Compound & Symmetry & Method & Result \\
\hline
Ba$_{2}$Ag$_{3}$In$_{5}$ & No. 72 & DFT-r2SCAN & mean atoms-in-molecules (AIM) charge on Ba 1.27 e; mean atoms-in-molecules (AIM) charge on Ag -0.63 e; mean atoms-in-molecules (AIM) charge on In -0.13 e \\
Na$_{3}$AlAs$_{2}$ & No. 72 & DFT-r2SCAN & mean atoms-in-molecules (AIM) charge on Na 0.82 e; mean atoms-in-molecules (AIM) charge on Al 1.97 e; mean atoms-in-molecules (AIM) charge on As -2.21 e \\
SrPbCl$_{4}$ & No. 141 & r2SCAN+rVV10 & mean atoms-in-molecules (AIM) charge on Sr 1.65 e; mean atoms-in-molecules (AIM) charge on Pb 1.39 e; mean atoms-in-molecules (AIM) charge on Cl -0.76 e \\
CsInH & No. 166 & r2SCAN+rVV10 & mean atoms-in-molecules (AIM) charge on Cs 0.71 e; mean atoms-in-molecules (AIM) charge on In -0.13 e; mean atoms-in-molecules (AIM) charge on H -0.58 e \\
BaSr$_{2}$CdBr$_{8}$ & No. 10 & r2SCAN+rVV10 & mean atoms-in-molecules (AIM) charge on Ba 1.58 e; mean atoms-in-molecules (AIM) charge on Sr 1.60 e; mean atoms-in-molecules (AIM) charge on Cd 1.13 e; mean atoms-in-molecules (AIM) charge on Br -0.74 e \\
Ba$_{2}$Zn$_{2}$Sn$_{3}$ & No. 63 & DFT-r2SCAN & mean atoms-in-molecules (AIM) charge on Ba 1.19 e; mean atoms-in-molecules (AIM) charge on Zn -0.08 e; mean atoms-in-molecules (AIM) charge on Sn -0.74 e \\
BaSbSe$_{2}$F & No. 129 & r2SCAN+rVV10 & mean atoms-in-molecules (AIM) charge on Ba 1.58 e; mean atoms-in-molecules (AIM) charge on Sb 1.01 e; mean atoms-in-molecules (AIM) charge on Se -0.87 e; mean atoms-in-molecules (AIM) charge on F -0.85 e \\
Ca$_{3}$Se$_{2}$S & No. 71 & r2SCAN+rVV10 & mean atoms-in-molecules (AIM) charge on Ca 1.50 e; mean atoms-in-molecules (AIM) charge on Se -1.49 e; mean atoms-in-molecules (AIM) charge on S -1.53 e \\
Mn3VI8 & R-3m & r2SCAN+U+rVV10 & mean atoms-in-molecules (AIM) charge on Mn 1.21 e; mean atoms-in-molecules (AIM) charge on V 1.23 e; mean atoms-in-molecules (AIM) charge on I -0.61 e \\
YCuGa$_{3}$ & No. 119 & DFT-r2SCAN & mean atoms-in-molecules (AIM) charge on Y 1.65 e; mean atoms-in-molecules (AIM) charge on Cu -0.36 e; mean atoms-in-molecules (AIM) charge on Ga -0.43 e \\
Rb$_{6}$MnI$_{8}$ & No. 148 & r2SCAN+U+rVV10 & mean atoms-in-molecules (AIM) charge on Rb 0.82 e; mean atoms-in-molecules (AIM) charge on Mn 1.24 e; mean atoms-in-molecules (AIM) charge on I -0.77 e \\
Mn$_{2}$NiSi & No. 119 & DFT-r2SCAN & mean atoms-in-molecules (AIM) charge on Mn 0.43 e; mean atoms-in-molecules (AIM) charge on Ni -0.42 e; mean atoms-in-molecules (AIM) charge on Si -0.43 e \\
LaYPd$_{5}$Ga$_{2}$ & No. 123 & DFT-r2SCAN & mean atoms-in-molecules (AIM) charge on La 1.48 e; mean atoms-in-molecules (AIM) charge on Y 1.85 e; mean atoms-in-molecules (AIM) charge on Pd -0.67 e; mean atoms-in-molecules (AIM) charge on Ga 0.00 e \\
Ba$_{2}$B$_{4}$Se$_{13}$ & No. 14 & DFT-r2SCAN & mean atoms-in-molecules (AIM) charge on Ba 1.51 e; mean atoms-in-molecules (AIM) charge on B 0.84 e; mean atoms-in-molecules (AIM) charge on Se -0.49 e \\
La$_{3}$Co$_{4}$ & No. 71 & DFT-r2SCAN & mean atoms-in-molecules (AIM) charge on La 1.20 e; mean atoms-in-molecules (AIM) charge on Co -0.90 e \\
C$_{18}$H$_{15}$BrO$_{3}$ & No. 2 & r2SCAN+rVV10 & mean atoms-in-molecules (AIM) charge on C 0.16 e; mean atoms-in-molecules (AIM) charge on H 0.05 e; mean atoms-in-molecules (AIM) charge on O -1.18 e; mean atoms-in-molecules (AIM) charge on Br -0.08 e \\